We ran r²SCAN on AgInSnS4 (space group Imma) and found that its V/N is 22.6 Å^3/atom.
When Li4Zn(NH2)6 (space group C2221) is calculated with r²SCAN, the electron Fröhlich coupling constant is 1.74, the electron-polaron binding energy Eb is 122 meV, the electron polaron effective mass is 0.71 mₑ, the Fröhlich coupling constant α for holes is 3.90, the polaron binding energy for holes is 279 meV and the effective LO phonon energy ħω_LO is 69 meV.
When ThCr2Si2-type BaCu2S2 is calculated with r2SCAN + SOC (remark: The undoped crystal's own electrons and holes change the coefficient by 10 μV/K or more up to 10¹⁸ per cm³ at 600 K and up to 10¹⁹ at 900 K, and the second set's often at heavier doping and lower temperature too. Those values, of which some even have their sign reversed, hang on the gap, and on giving electrons and holes the same relaxation time. r2SCAN usually makes a gap too narrow. HSE06 gives these bands a gap of 1.45 eV), the Seebeck coefficient Sa of the undoped material at 600 K is -476 μV/K, the Seebeck coefficient Sa of the undoped material at 900 K is -326 μV/K, the thermoelectric power of the undoped crystal parallel to the c axis at 600 K is 262 μV/K and the thermoelectric power of the undoped crystal parallel to the c axis at 900 K is 353 μV/K.
When Y3Rh3Ga8 (space group Immm) is calculated with r²SCAN, the Tc (μ* = 0.10) is 2.9 K and the Tc (μ* = 0.16) is 1.1 K.